First-principles data

compound & system & theory & remark & result \\
\hline
the aqueous oxidation of the Si-Si bond of SiH2-Si on an edge of a ten-atom cage cut from silicon and capped with H, as on a (100) face (a cluster model of silicon) by H2O2 & 3 further explicit waters, etchant at 1 mol/L, multistep oxidation & PBE0-D3(BJ)/SMD//B3LYP-D4 & this method missed its lab check & Gibbs energy of the reactant complex relative to the separated reactants (25 °C) 27.0 kJ/mol; Gibbs energy of the intermediate relative to the separated reactants (with the bond whole, 25 °C) 101.0 kJ/mol; Gibbs energy of the second transition state relative to the separated reactants (Si-O forms, Si-Si breaks and O-O breaks, 25 °C) 125.1 kJ/mol; Gibbs energy of the product complex relative to the separated reactants (25 °C) -416.0 kJ/mol \\
reaction of [BF2(OH)-OH]⁻ with HF in water that breaks the B-O bond of the anion & dissociative mechanism, 3 additional explicit waters, etchant concentration 1 mol/L & r²SCAN-D4/SMD//B3LYP-D4 & this method missed its lab check & Gibbs energy of the reactant complex relative to the separated reactants (25 °C) -1.4 kJ/mol; Gibbs energy of the intermediate relative to the separated reactants (with the bond broken and nothing in its place, 25 °C) 46.9 kJ/mol; Gibbs energy of the product complex relative to the separated reactants (25 °C) -15.6 kJ/mol \\
Ge–Ge oxidation in Ge(OH)3–GeH3 (Ge cluster model) by CH3CO3H(aq) & 3 extra explicit H2O, [etchant] = 1 M, multistep oxidation pathway & ωB97M-V/SMD//B3LYP-D4 & this method missed its lab check & Gibbs energy of the reactant complex relative to the separated reactants (25 °C) 18.6 kJ/mol; Gibbs energy of the first transition state relative to the separated reactants (Ge-O forms, 25 °C) 76.7 kJ/mol; Gibbs energy of the intermediate relative to the separated reactants (adduct, 25 °C) 66.7 kJ/mol; Gibbs energy of the second transition state relative to the separated reactants (Ge-O forms, Ge-Ge breaks and O-O breaks, 25 °C) 120.5 kJ/mol; Gibbs energy of the product complex relative to the separated reactants (25 °C) -353.7 kJ/mol \\
acid-hydrolytic rupture of the Si–N linkage of Si(NH2)2F-NH2 (a molecular model of silicon nitride) by H3O⁺ in aqueous media & with 3 extra explicit water molecules and 1 M etchant, via an associative route & PBE0-D3(BJ)/SMD//B3LYP-D4 & this method missed its lab check & Gibbs energy of the reactant complex relative to the separated reactants (25 °C) -11.2 kJ/mol; Gibbs energy of the first transition state relative to the separated reactants (Si-O forms, 25 °C) 4.0 kJ/mol; Gibbs energy of the first intermediate relative to the separated reactants (adduct, 25 °C) -24.8 kJ/mol; Gibbs energy of the second intermediate relative to the separated reactants (adduct, 25 °C) -25.0 kJ/mol; Gibbs energy of the third intermediate relative to the separated reactants (adduct, 25 °C) -22.1 kJ/mol; Gibbs energy of the fourth intermediate relative to the separated reactants (adduct, 25 °C) -83.7 kJ/mol \\
aqueous cleavage of the Si-N bond of SiCl(OH)2-NHSiH3 (a cluster model of nitride with leftover Cl) by water & in neat water with 3 additional explicit waters, associative route & LC-ωPBE-D3(BJ)/SMD//B3LYP-D4 & this method missed its lab check & Gibbs energy of the reactant complex relative to the separated reactants (25 °C) 10.1 kJ/mol; Gibbs energy of the first transition state relative to the separated reactants (Si-O forms, 25 °C) 46.5 kJ/mol; Gibbs energy of the first intermediate relative to the separated reactants (adduct, 25 °C) 29.5 kJ/mol; Gibbs energy of the second intermediate relative to the separated reactants (adduct, 25 °C) 59.3 kJ/mol; Gibbs energy of the third intermediate relative to the separated reactants (adduct, 25 °C) -6.6 kJ/mol; Gibbs energy of the fourth transition state relative to the separated reactants (Si-N breaks, 25 °C) 13.1 kJ/mol \\
water-induced Ge–H bond rupture in Ge(SiH3)2(OH)–H, a cluster model for SiGe, in aqueous solution & adduct-free direct route in pure H₂O, 3 explicit waters in addition to the reactants & r²SCAN-D4/SMD//B3LYP-D4 & this method missed its lab check & Gibbs energy of the reactant complex relative to the separated reactants (25 °C) 11.0 kJ/mol; Gibbs energy of the transition state relative to the separated reactants (Ge-O forms, Ge-H breaks and 2 H transfers, 25 °C) 138.5 kJ/mol; Gibbs energy of the product complex relative to the separated reactants (25 °C) 1.4 kJ/mol \\
HF2⁻-mediated Al–O bond scission in the Al2O3 model cluster AlF2(H2O)-OAl(OH)2(H2O) in water & microsolvated by 3 extra waters, 1 mol/L etchant, metal binds the entering ligand first & PBE0-D3(BJ)/SMD//B3LYP-D4 & this method missed its lab check; includes the metal's uptake of water; the metal may hold too few waters; forms with a further bridge, which can be much lower, were left out & Gibbs energy of the reactant complex relative to the separated reactants (25 °C) -13.5 kJ/mol; Gibbs energy of the first transition state relative to the separated reactants (Al-F forms, 25 °C) 4.4 kJ/mol; Gibbs energy of the first intermediate relative to the separated reactants (with the bond whole and a new group other than water on the metal, 25 °C) -46.2 kJ/mol; Gibbs energy of the second transition state relative to the separated reactants (Al-F forms and H transfer, 25 °C) -22.5 kJ/mol; Gibbs energy of the second intermediate relative to the separated reactants (with the bond whole and a new group other than water on the metal, 25 °C) -55.9 kJ/mol; Gibbs energy of the third transition state relative to the separated reactants (Al-O breaks, 25 °C) -30.9 kJ/mol \\
Al–O bond cleavage by H3PO4 in the aluminum silicate cluster model Al(OH)2(H2O)-OSi(OH)3 in aqueous solution & microsolvated by 3 extra waters, 1 mol/L etchant, metal binds the entering ligand first & r²SCAN-D4/SMD//B3LYP-D4 & this method missed its lab check; includes the metal's uptake of water; the metal may hold too few waters; forms with a further bridge, which can be much lower, were left out & Gibbs energy of the reactant complex relative to the separated reactants (25 °C) -27.7 kJ/mol; Gibbs energy of the first transition state relative to the separated reactants (Al-O forms, 25 °C) -4.7 kJ/mol; Gibbs energy of the first intermediate relative to the separated reactants (with the bond whole and a new group other than water on the metal, 25 °C) -14.0 kJ/mol; Gibbs energy of the second transition state relative to the separated reactants (2 H transfers, 25 °C) -18.0 kJ/mol; Gibbs energy of the second intermediate relative to the separated reactants (with the bond whole and a new group other than water on the metal, 25 °C) -50.2 kJ/mol; Gibbs energy of the third transition state relative to the separated reactants (2 H transfers, 25 °C) -21.6 kJ/mol \\
the aqueous cleavage of the In-O bond of In(OH)2(H2O)-OIn(OH)2(H2O) (a cluster model of In2O3) by OH⁻ & 3 further explicit waters, etchant at 1 mol/L, hydrolysis & ωB97M-V/C-PCM//B3LYP-D4 & this method missed its lab check; includes the metal's uptake of water; the metal may hold too few waters; forms with a further bridge, which can be much lower, were left out & Gibbs energy of the reactant complex relative to the separated reactants (25 °C) -94.8 kJ/mol; Gibbs energy of the transition state relative to the separated reactants (In-O breaks, 25 °C) -69.0 kJ/mol; Gibbs energy of the product complex relative to the separated reactants (25 °C) -69.5 kJ/mol \\
hydrolysis of the Ge–Si bond in the SiGe cluster model Ge(SiH3)3-SiH3 by H2O in aqueous solution & adduct-free direct route in pure H₂O, 3 explicit waters in addition to the reactants & r²SCAN-D4/SMD//B3LYP-D4 & this method missed its lab check & Gibbs energy of the reactant complex relative to the separated reactants (25 °C) 24.3 kJ/mol; Gibbs energy of the transition state relative to the separated reactants (Ge-O forms, Ge-Si breaks and H transfer, 25 °C) 215.5 kJ/mol; Gibbs energy of the product complex relative to the separated reactants (25 °C) 46.1 kJ/mol \\
the aqueous oxidation of the Ge-H bond of Ge(SiH3)2F-H (a cluster model of SiGe) by H2O2 & 3 further explicit waters, etchant at 1 mol/L, multistep oxidation & r²SCAN-D4/SMD//B3LYP-D4 & this method missed its lab check & Gibbs energy of the reactant complex relative to the separated reactants (25 °C) 20.4 kJ/mol; Gibbs energy of the first transition state relative to the separated reactants (Ge-O forms and 2 H transfers, 25 °C) 49.1 kJ/mol; Gibbs energy of the intermediate relative to the separated reactants (adduct, 25 °C) 49.4 kJ/mol; Gibbs energy of the second transition state relative to the separated reactants (Ge-O forms, H-O forms, Ge-H breaks and O-O breaks, 25 °C) 98.4 kJ/mol; Gibbs energy of the product complex relative to the separated reactants (25 °C) -358.5 kJ/mol \\
aqueous cleavage of the Si-As bond of Si(OH)3-AsH2 (a cluster model of arsenic-doped silicon) by OH⁻ & with 3 extra explicit water molecules and 1 M etchant, via an associative route & ωB97M-V/C-PCM//B3LYP-D4 & this method missed its lab check & Gibbs energy of the reactant complex relative to the separated reactants (25 °C) -22.8 kJ/mol; Gibbs energy of the first transition state relative to the separated reactants (Si-O forms and H transfer, 25 °C) 34.5 kJ/mol; Gibbs energy of the first intermediate relative to the separated reactants (adduct, 25 °C) -8.9 kJ/mol; Gibbs energy of the second intermediate relative to the separated reactants (with the bond broken and a new group on the center, 25 °C) -64.4 kJ/mol; Gibbs energy of the third transition state relative to the separated reactants (H transfer, 25 °C) -41.5 kJ/mol; Gibbs energy of the product complex relative to the separated reactants (25 °C) -82.7 kJ/mol \\
Ge–Si oxidation by H2O2(aq) in SiGe modeled as the Ge(SiH3)(OH)2-SiH3 cluster & 6 extra explicit H2O, [etchant] = 1 M, multistep oxidation pathway & ωB97M-V/SMD//B3LYP-D4 & this method missed its lab check & Gibbs energy of the reactant complex relative to the separated reactants (25 °C) 16.3 kJ/mol; Gibbs energy of the first transition state relative to the separated reactants (Si-O forms and 3 H transfers, 25 °C) 82.3 kJ/mol; Gibbs energy of the first intermediate relative to the separated reactants (with the bond whole, 25 °C) 38.1 kJ/mol; Gibbs energy of the second intermediate relative to the separated reactants (with the bond broken and nothing in its place, 25 °C) 26.7 kJ/mol; Gibbs energy of the third transition state relative to the separated reactants (Ge-O forms, O-O breaks and 2 H transfers, 25 °C) 75.8 kJ/mol; Gibbs energy of the product complex relative to the separated reactants (25 °C) -439.1 kJ/mol \\
hydrolysis of the Ti–O bond in the TiO2 cluster model TiF3-OTi(OH)3 by H2O in aqueous solution & hydrolytic cleavage in neat water with 3 additional explicit waters & LC-ωPBE-D3(BJ)/SMD//B3LYP-D4 & this method missed its lab check; includes the metal's uptake of water; the metal may hold too few waters; forms with a further bridge, which can be much lower, were left out & Gibbs energy of the reactant complex relative to the separated reactants (25 °C) -31.9 kJ/mol; Gibbs energy of the transition state relative to the separated reactants (Ti-O breaks, 25 °C) 20.5 kJ/mol; Gibbs energy of the product complex relative to the separated reactants (25 °C) 9.4 kJ/mol \\
breaking of the Si-N bond by HF2⁻(aq) in SiN_x modeled as the cluster Si(NH2)2F-NHSiH3 & with 4 extra explicit water molecules and 1 M etchant, via an associative route & PBE0-D3(BJ)/SMD//B3LYP-D4 & this method missed its lab check & Gibbs energy of the reactant complex relative to the separated reactants (25 °C) 14.5 kJ/mol; Gibbs energy of the first transition state relative to the separated reactants (Si-F forms and H transfer, 25 °C) 37.4 kJ/mol; Gibbs energy of the first intermediate relative to the separated reactants (adduct, 25 °C) 1.7 kJ/mol; Gibbs energy of the second transition state relative to the separated reactants (H transfer, 25 °C) 3.4 kJ/mol; Gibbs energy of the second intermediate relative to the separated reactants (adduct, 25 °C) -28.3 kJ/mol; Gibbs energy of the third transition state relative to the separated reactants (Si-F forms, 25 °C) 25.9 kJ/mol \\
aqueous cleavage of the Si-O bond of SiF3-OSi(CH3)3 (a cluster model of a silylated oxide or low-k film) by HF & with 3 extra explicit water molecules and 1 M etchant, via an associative route & ωB97M-V/SMD//B3LYP-D4 & this method missed its lab check & Gibbs energy of the reactant complex relative to the separated reactants (25 °C) 27.2 kJ/mol; Gibbs energy of the first transition state relative to the separated reactants (Si-F forms and 2 H transfers, 25 °C) 40.6 kJ/mol; Gibbs energy of the first intermediate relative to the separated reactants (adduct, 25 °C) 15.1 kJ/mol; Gibbs energy of the second transition state relative to the separated reactants (Si-O forms and 2 H transfers, 25 °C) 33.5 kJ/mol; Gibbs energy of the second intermediate relative to the separated reactants (adduct, 25 °C) 0.0 kJ/mol; Gibbs energy of the third transition state relative to the separated reactants (Si-O breaks and H transfer, 25 °C) 43.3 kJ/mol \\
HF-mediated Si–N bond cleavage in the SiF3-NHSiH3 cluster model of SiN_x in water & with 3 extra explicit water molecules and 1 M etchant, via an associative route & ωB97M-V/SMD//B3LYP-D4 & this method missed its lab check & Gibbs energy of the reactant complex relative to the separated reactants (25 °C) 28.3 kJ/mol; Gibbs energy of the first transition state relative to the separated reactants (Si-F forms and 2 H transfers, 25 °C) 33.0 kJ/mol; Gibbs energy of the first intermediate relative to the separated reactants (adduct, 25 °C) -0.8 kJ/mol; Gibbs energy of the second transition state relative to the separated reactants (2 H transfers, 25 °C) 2.1 kJ/mol; Gibbs energy of the second intermediate relative to the separated reactants (adduct, 25 °C) -24.0 kJ/mol; Gibbs energy of the third transition state relative to the separated reactants (Si-O forms, 25 °C) -12.8 kJ/mol \\
hydrolysis of the Ge–O bond in the GeO2 cluster model Ge(OH)F2-OGe(OH)3 by H2O in aqueous solution & in neat water with 3 additional explicit waters, associative route & PBE0-D3(BJ)/SMD//B3LYP-D4 & this method missed its lab check & Gibbs energy of the reactant complex relative to the separated reactants (25 °C) -0.5 kJ/mol; Gibbs energy of the first transition state relative to the separated reactants (Ge-O forms, 25 °C) 9.0 kJ/mol; Gibbs energy of the first intermediate relative to the separated reactants (adduct, 25 °C) -7.2 kJ/mol; Gibbs energy of the second transition state relative to the separated reactants (Ge-O forms, 25 °C) 4.5 kJ/mol; Gibbs energy of the second intermediate relative to the separated reactants (adduct, 25 °C) -6.6 kJ/mol; Gibbs energy of the third intermediate relative to the separated reactants (adduct, 25 °C) 11.0 kJ/mol \\
cleavage of the Si–Cl bond in Si(SiH3)3–Cl (a cluster model of halogen-etched silicon) by H3PO4 in aqueous solution & with 3 extra explicit water molecules and 1 M etchant, via an associative route & ωB97M-V/SMD//B3LYP-D4 & this method missed its lab check & Gibbs energy of the reactant complex relative to the separated reactants (25 °C) 23.7 kJ/mol; Gibbs energy of the first transition state relative to the separated reactants (Si-O forms, 25 °C) 25.4 kJ/mol; Gibbs energy of the intermediate relative to the separated reactants (adduct, 25 °C) 15.7 kJ/mol; Gibbs energy of the product complex relative to the separated reactants (25 °C) 22.2 kJ/mol \\
water-induced splitting of the Si–N linkage of Si(NH2)F2-N(SiH3)2 (a molecular model of silicon nitride) in aqueous media & in neat water with 3 additional explicit waters, associative route & ωB97M-V/SMD//B3LYP-D4 & this method missed its lab check & Gibbs energy of the reactant complex relative to the separated reactants (25 °C) 20.7 kJ/mol; Gibbs energy of the first transition state relative to the separated reactants (Si-O forms, 25 °C) 33.1 kJ/mol; Gibbs energy of the first intermediate relative to the separated reactants (adduct, 25 °C) 23.7 kJ/mol; Gibbs energy of the second transition state relative to the separated reactants (3 H transfers, 25 °C) 29.4 kJ/mol; Gibbs energy of the second intermediate relative to the separated reactants (adduct, 25 °C) -21.8 kJ/mol; Gibbs energy of the third transition state relative to the separated reactants (Si-O forms, 25 °C) -5.0 kJ/mol \\
aqueous oxidation of the Ge-Ge bond of GeH(SiH3)2-GeH3 (a cluster model of SiGe) by peracetic acid & one-step oxidation, [etchant] = 1 M, 3 extra explicit H2O & LC-ωPBE-D3(BJ)/SMD//B3LYP-D4 & this method missed its lab check & Gibbs energy of the reactant complex relative to the separated reactants (25 °C) 18.2 kJ/mol; Gibbs energy of the transition state relative to the separated reactants (2 Ge-O bonds form, Ge-Ge breaks and O-O breaks, 25 °C) 183.8 kJ/mol; Gibbs energy of the product complex relative to the separated reactants (25 °C) -320.1 kJ/mol \\
the aqueous cleavage of the Si-O bond of SiF-O at a corner of the cage Si4O6, whose other corners bear H (a cluster model of SiO2) by HF & 3 further explicit waters, etchant at 1 mol/L, associative path & LC-ωPBE-D3(BJ)/SMD//B3LYP-D4 & this method missed its lab check & Gibbs energy of the reactant complex relative to the separated reactants (25 °C) 28.8 kJ/mol; Gibbs energy of the first transition state relative to the separated reactants (Si-F forms and H transfer, 25 °C) 38.8 kJ/mol; Gibbs energy of the intermediate relative to the separated reactants (adduct, 25 °C) 5.2 kJ/mol; Gibbs energy of the second transition state relative to the separated reactants (Si-O breaks and H transfer, 25 °C) 7.3 kJ/mol; Gibbs energy of the product complex relative to the separated reactants (25 °C) -51.2 kJ/mol \\
HF-mediated Si–N bond cleavage in the Si(NH2)2F-NHSiH3 cluster model of SiN_x in water & with 6 extra explicit water molecules and 1 M etchant, via an associative route & LC-ωPBE-D3(BJ)/SMD//B3LYP-D4 & this method missed its lab check & Gibbs energy of the reactant complex relative to the separated reactants (25 °C) 13.9 kJ/mol; Gibbs energy of the first transition state relative to the separated reactants (Si-F forms, 25 °C) 24.3 kJ/mol; Gibbs energy of the first intermediate relative to the separated reactants (adduct, 25 °C) -36.5 kJ/mol; Gibbs energy of the second transition state relative to the separated reactants (Si-O forms, 25 °C) 16.1 kJ/mol; Gibbs energy of the second intermediate relative to the separated reactants (adduct, 25 °C) 0.2 kJ/mol; Gibbs energy of the third intermediate relative to the separated reactants (adduct, 25 °C) -19.2 kJ/mol \\
Si–H oxidation in Si(SiH3)(OH)2–H (Si cluster model) by H2O2(aq) & 3 extra explicit H2O, [etchant] = 1 M, multistep oxidation pathway & DLPNO-CCSD(T)/CBS//B3LYP-D4 plus ωB97M-V/SMD solvation & this method missed its lab check & Gibbs energy of the reactant complex relative to the separated reactants (25 °C) 25.0 kJ/mol; Gibbs energy of the intermediate relative to the separated reactants (adduct, 25 °C) 86.4 kJ/mol; Gibbs energy of the second transition state relative to the separated reactants (H-O forms, Si-H breaks, O-O breaks and H transfer, 25 °C) 121.4 kJ/mol; Gibbs energy of the product complex relative to the separated reactants (25 °C) -442.0 kJ/mol \\
Si–Ge bond cleavage in SiH2(GeH3)-GeH3 (a cluster model of SiGe) by F⁻ in aqueous solution & with 3 extra explicit water molecules and 1 M etchant, via an associative route & r²SCAN-D4/SMD//B3LYP-D4 & this method missed its lab check & Gibbs energy of the reactant complex relative to the separated reactants (25 °C) 34.0 kJ/mol; Gibbs energy of the first transition state relative to the separated reactants (Si-F forms, 25 °C) 55.0 kJ/mol; Gibbs energy of the first intermediate relative to the separated reactants (adduct, 25 °C) 47.3 kJ/mol; Gibbs energy of the second intermediate relative to the separated reactants (with the bond broken and a new group on the center, 25 °C) 73.6 kJ/mol; Gibbs energy of the third intermediate relative to the separated reactants (with the bond broken and a new group on the center, 25 °C) 70.3 kJ/mol; Gibbs energy of the fourth transition state relative to the separated reactants (H transfer, 25 °C) 73.0 kJ/mol \\
aqueous cleavage of the Si-O bond of Si(OCH3)2(CH2OC(O)(C(CH3)(=CH2)))-OCH3 by OH⁻ & with 3 extra explicit water molecules and 1 M etchant, via an associative route & ωB97M-V/SMD//B3LYP-D4 & this method missed its lab check & Gibbs energy of the reactant complex relative to the separated reactants (25 °C) 29.8 kJ/mol; Gibbs energy of the first transition state relative to the separated reactants (Si-O forms, 25 °C) 54.2 kJ/mol; Gibbs energy of the intermediate relative to the separated reactants (adduct, 25 °C) 4.4 kJ/mol; Gibbs energy of the second transition state relative to the separated reactants (Si-O breaks and 2 H transfers, 25 °C) 36.0 kJ/mol; Gibbs energy of the product complex relative to the separated reactants (25 °C) -22.6 kJ/mol \\
OH⁻-mediated Si–O bond scission in the SiO2 model cluster Si(OH)3-OSi(OH)3 in water & with 2 extra explicit water molecules and 1 M etchant, via an associative route & ωB97M-V/SMD//B3LYP-D4 & this method missed its lab check & Gibbs energy of the reactant complex relative to the separated reactants (25 °C) -38.0 kJ/mol; Gibbs energy of the first transition state relative to the separated reactants (Si-O forms and H transfer, 25 °C) 6.1 kJ/mol; Gibbs energy of the intermediate relative to the separated reactants (adduct, 25 °C) -13.5 kJ/mol; Gibbs energy of the second transition state relative to the separated reactants (Si-O breaks, 25 °C) 1.2 kJ/mol; Gibbs energy of the product complex relative to the separated reactants (25 °C) -29.5 kJ/mol \\
splitting of SiF3–CH3 (a cluster mimicking low-k organosilica) at the Si–C bond by H3PO4 under aqueous conditions & with 3 extra explicit water molecules and 1 M etchant, via an associative route & LC-ωPBE-D3(BJ)/SMD//B3LYP-D4 & this method missed its lab check & Gibbs energy of the reactant complex relative to the separated reactants (25 °C) 33.7 kJ/mol; Gibbs energy of the first transition state relative to the separated reactants (Si-O forms, 25 °C) 45.3 kJ/mol; Gibbs energy of the intermediate relative to the separated reactants (adduct, 25 °C) 38.9 kJ/mol; Gibbs energy of the second transition state relative to the separated reactants (Si-O forms, Si-C breaks and H transfer, 25 °C) 158.5 kJ/mol; Gibbs energy of the product complex relative to the separated reactants (25 °C) -42.2 kJ/mol \\
the aqueous oxidation of the Si-Ge bond of Si(OSiH3)3-GeH3 (a cluster model of SiGe under its native oxide) by peracetic acid & 3 further explicit waters, etchant at 1 mol/L, multistep oxidation & PBE0-D3(BJ)/SMD//B3LYP-D4 & this method missed its lab check & Gibbs energy of the reactant complex relative to the separated reactants (25 °C) 26.2 kJ/mol; Gibbs energy of the intermediate relative to the separated reactants (adduct, 25 °C) 73.3 kJ/mol; Gibbs energy of the second transition state relative to the separated reactants (Ge-O forms, Si-Ge breaks, O-O breaks and 2 H transfers, 25 °C) 76.8 kJ/mol; Gibbs energy of the product complex relative to the separated reactants (25 °C) -437.1 kJ/mol \\
aqueous cleavage of the Si-O bond of Si(CH3)3-OSiH3 (a cluster model of a low-k organosilicate) by H2O2 (keeping its O-O bond) & with 3 extra explicit water molecules and 1 M etchant, via an associative route & PBE0-D3(BJ)/SMD//B3LYP-D4 & this method missed its lab check & Gibbs energy of the reactant complex relative to the separated reactants (25 °C) 27.6 kJ/mol; Gibbs energy of the intermediate relative to the separated reactants (adduct, 25 °C) 136.7 kJ/mol; Gibbs energy of the product complex relative to the separated reactants (25 °C) 41.8 kJ/mol \\
HF-induced Si–C bond rupture in Si(OH)3-CH2SiH3 (a molecular model of SiC or SiCO) in aqueous media & no further explicit waters, etchant at 1 mol/L, associative path & LC-ωPBE-D3(BJ)/SMD//B3LYP-D4 & this method missed its lab check & Gibbs energy of the reactant complex relative to the separated reactants (25 °C) 4.3 kJ/mol; Gibbs energy of the first transition state relative to the separated reactants (Si-F forms and H transfer, 25 °C) 99.3 kJ/mol; Gibbs energy of the intermediate relative to the separated reactants (adduct, 25 °C) 54.5 kJ/mol; Gibbs energy of the second transition state relative to the separated reactants (Si-C breaks and H transfer, 25 °C) 157.7 kJ/mol; Gibbs energy of the product complex relative to the separated reactants (25 °C) -95.3 kJ/mol \\
NH3-mediated Si–N bond cleavage in the Si(NH2)3-N(SiH3)2 cluster model of SiN_x in water & with 3 extra explicit water molecules and 1 M etchant, via an associative route & ωB97M-V/SMD//B3LYP-D4 & this method missed its lab check & Gibbs energy of the reactant complex relative to the separated reactants (25 °C) 22.0 kJ/mol; Gibbs energy of the first transition state relative to the separated reactants (Si-O forms and H transfer, 25 °C) 93.1 kJ/mol; Gibbs energy of the first intermediate relative to the separated reactants (adduct, 25 °C) 5.0 kJ/mol; Gibbs energy of the second intermediate relative to the separated reactants (adduct, 25 °C) 67.9 kJ/mol; Gibbs energy of the third transition state relative to the separated reactants (Si-N breaks and H transfer, 25 °C) 117.5 kJ/mol; Gibbs energy of the product complex relative to the separated reactants (25 °C) 27.7 kJ/mol \\